Calculations on the gas-phase dissociation BaCl⁻ → Ba + Cl⁻ with ωB97M-V//ωB97X-D3(BJ) (remark: not checked against measurements) yield a 0 K dissociation energy of 1.98 eV.